Simulation summary

At the DD-PBE0 on HSE06 geometries level, Ba on Hf's site next to Ta on Hf's site in monoclinic HfO2 in P21/c (charge -2, spin 1/2, about C1 symmetry, nucleus: O with 3 Hf at 2.02 to 2.40 Å, 1 O at 2.32 Å and 1 Ta at 2.35 Å, 2.35 Å from the atom with the most spin) shows an a_iso(¹⁷O) of -0.41 MHz, a uniaxial hyperfine constant b of the oxygen-17 nucleus (A∥ = a + 2b) of -2.98 MHz, a ¹⁷O NQCC of 1.76 MHz and an integrated spin magnetization in the atom's Voronoi volume of 0.033 electrons.
According to DD-PBE0 on HSE06 geometries, a carbon–silicon defect pair (C(O)–Si(Zr)) in monoclinic zirconium dioxide in P21/c, no. 14 (charge +3, spin 1/2, on the O site with 3 Zr at a mean 2.09 Å, about C1 symmetry, nucleus: O with 1 C at 1.33 Å and 2 Zr at 2.13 to 2.35 Å, 1.33 Å from the atom with the most spin) has an a_iso(¹⁷O) of -16.2 MHz, a uniaxial hyperfine constant b of the oxygen-17 nucleus (A∥ = a + 2b) of -21.3 MHz, a ¹⁷O NQCC of -7.26 MHz and an integrated spin magnetization in the atom's Voronoi volume of 0.126 electrons.
At the DD-PBE0 on HSE06 geometries level, cobalt on the aluminum site in sapphire (aluminum oxide) (charge +1, spin 1/2, about C3 symmetry, nucleus: O with 4 Al at 1.83 to 1.98 Å, 3.79 Å from the atom with the most spin, mean of 3 alike) shows an a_iso(¹⁷O) of -0.78 MHz, a uniaxial hyperfine constant b of the oxygen-17 nucleus (A∥ = a + 2b) of -0.41 MHz, a ¹⁷O NQCC of 2.34 MHz and an integrated spin magnetization in the atom's Voronoi volume of 0.001 electrons.
At the HSE06 hybrid DFT level, a scandium–vacancy defect pair (Sc(Hf)–V(O)) in ordered Hf0.5Zr0.5O2 in Pc, no. 7 (polar orthorhombic phase, Hf and Zr in alternate (001) planes, charge +2, spin 1/2, on the O site with 2 Hf and 1 Zr at a mean 2.11 Å, about C1 symmetry, nucleus: O with 2 Zr at 2.17 to 2.27 Å and 1 Sc at 2.24 Å, with the most spin) shows an a_iso(¹⁷O) of -47.8 MHz, a uniaxial hyperfine constant b of the oxygen-17 nucleus (A∥ = a + 2b) of -121 MHz, a ¹⁷O NQCC of -13.7 MHz, an EFG asymmetry (Vxx − Vyy)/Vzz of 0.07, an integrated spin magnetization in the atom's Voronoi volume of 0.808 electrons and a l = 0 projected spin population in the atom's PAW sphere of 0.012 electrons.